compound & symmetry & case & theory & remark & result \\
\hline
Pd$_8$Al(001) & I4/mmm & 7.7 Å film & SG4 & doubtful: it includes the strain energy of another functional's geometry & surface energy γ 1.96 J m⁻² \\
Ti$_2$AlC MAX phase & P6$_3$/mmc & $\mathrm{Mn_{Al}}$ defect, 25% Mn & r2SCAN meta-GGA & - & unit cell dimension a 3.043 angstrom; lattice parameter c 13.77 angstrom; doped-site bond distance d$_{avg}$, averaged over the 12 nearest neighbours 2.956 angstrom; per-atom volume change ΔV/V$_0$ -0.408 % \\
Ca$_2$ZnNBi & P2$_1$/m & - & MACE-MPA-0 (machine-learned potential) & doubtful: it relaxed to a cell whose proportions differ from the given one's by over 8% & formation energy from the elements -0.71 eV atom⁻¹ \\
SrCl$_4$(100) & P$\bar{1}$ & 20.3 Å film & r2SCAN meta-GGA & - & E$_{vac}$ − E$_{VBM}$ 7.57 eV \\
RhCu$_5$Al$_6$ & Cmmm & - & PET-OMat-S (machine-learned potential) & - & modulus of rigidity (Hill average) 31.16 GPa; Young's modulus E in the Hill approximation 86.50 GPa; ν (Hill average) 0.388; polycrystalline longitudinal elastic wave velocity v$_l$ 5.298 km/s; transverse wave speed c$_T$ in a polycrystalline solid 2.267 km/s; θ$_D$ from elastic constants 322.0 K \\
Be4Si4SbNAs6 & P1 & - & DFT (PBEsol) & - & V/N 17.8 A^3/atom \\
YGaN$_2$ & P3m1 & - & PET-OMAD-S (machine-learned potential) & - & K$_0$ 131 GPa \\
MgZn3Sn2O8 & C2/m & neutral Zn vacancy (6-fold site), 28-atom cell, from the pure elements & r2SCAN meta-GGA & - & E$_{form}$ 6.20 eV \\
Sr$_2$Ag$_2$ZrS$_5$(010) & C2/m & 7.7 Å film & HSE06 hybrid DFT & - & calculated E$_g$ 2.90 eV \\
Sn3PtS4Se4 & P1 & neutral Se-on-Sn antisite (site 2 of 3), 24-atom cell & rVV10 & - & calculated largest E$_g$ near the Fermi energy 0.458 eV; calculated energy separation between the highest filled and lowest empty states 0.458 eV \\
IrSi & P21/c & (010) surface, 6.8 Å film & BEEF-vdW & doubtful: it includes the strain energy of another functional's geometry & surface energy γ 1.99 J m⁻² \\
SrCaNI(11$\bar{2}$0) & R$\bar{3}$m & 9.6 Å film & HISS & - & E$_{vac}$ − E$_{VBM}$ 4.02 eV \\
CoNiCu(100) & P4/nmm & 4.9 Å film & SCAN+rVV10 & doubtful: it includes the strain energy of another functional's geometry & surface energy γ 2.56 J m⁻² \\
ordered PbS$_{0.25}$Se$_{0.75}$ & Pmm2 & - & HSE06 hybrid DFT & - & calculated largest E$_g$ near the Fermi energy 0.657 eV; calculated energy separation between the highest filled and lowest empty states 0.657 eV \\
TaMo$_2$CN$_2$(11$\bar{2}$0) & P$\bar{6}$m2 & 7.2 Å film & HSE06 hybrid DFT & - & near-Fermi-level density of states (DOS, window half-width ≈ 0.2 eV) 0.368 states/eV per atom \\
CsCl-type IrAl & - & bismuth substituting for aluminum, substitution level 1/16 & optB88-vdW & - & near-Fermi-level density of states (DOS, window half-width ≈ 0.4 eV) 0.508 states/eV per atom \\
YPSe4 & P-1 & sheet, 2 layers & rVV10 & - & calculated lowest direct bandgap 1.057 eV \\
CoPt$_3$(110) & P4/mmm & 5.8 Å film & DFT-LDA & - & calculated E$_g$ 0.00 eV \\
CsCrTe$_2$ & R$\bar{3}$m & $\mathrm{Te_{Cr}}$[0] defect, 28-atom cell & r2SCAN+rVV10 & - & net spin magnetization integrated over the cell 19 Bohr magnetons; largest single-site spin moment (m$_{max}$) 3.425 Bohr magnetons \\
K2NiF4-type dicalcium silicate & I4/mmm & $\mathrm{K_{Ca}}$ defect, 1 in 10 & DFT (PBEsol) & doubtful: the moment doesn't fit the electron count, so bands are partly filled on this k-mesh & net spin magnetization integrated over the cell 0.703 Bohr magnetons; largest single-site spin moment (m$_{max}$) 0.051 Bohr magnetons \\
ordered Mg$_{0.2}$Zn$_{0.8}$Se(100) & I$\bar{4}$ & 9.0 Å film & HSEsol & - & E$_{vac}$ − E$_{VBM}$ 6.34 eV \\
Rb$_6$Ag$_3$Cr$_3$Se$_2$Cl$_{16}$ & P1 & middle pair & r2SCAN meta-GGA & - & largest single-site spin moment (m$_{max}$) 2.901 Bohr magnetons \\
Mg$_2$AuAg & Fm$\bar{3}$m & - & SevenNet-l3i5 (machine-learned potential) & - & formation energy from the elements -0.44 eV atom⁻¹ \\
ordered PtGe$_{0.5}$Si$_{0.5}$(010) & Pmc2$_1$ & 12.0 Å film & HSE06 hybrid DFT & - & work function 4.59 eV \\